DFT (PBEsol) run on cubic copper disulfide [Pa-3, cubic] finished: density of states N(E) averaged over approximately E_F ± 0.4 eV = 0.491 states/eV per atom